DFT results

Ba1 Be2 Sb2 (space group #164) by HSE06 hybrid DFT => calculated bandgap 0.47 eV
Co1 Cs3 Fe1 O5 (space group #160) by r2SCAN+rVV10 => highest magnetic moment on any atom 3.21 μB, volume magnetization μ0M 0.00 T, energy gain of the FM state over the most stable alternative spin configuration -616 meV per magnetic atom